Simulation summary

Crystal & experimental value & Functional & Valence offset (film less substrate) [eV] \\
\hline
cubic AlAs(110)/cubic Ge(110) heterostructure & the interface of Ge with AlAs: valence band offset = 0.95 eV (in size, amorphous Ge deposited on AlAs(110), photoemission) & r²SCAN+rVV10 with HSE06 band edges & -1.29 \\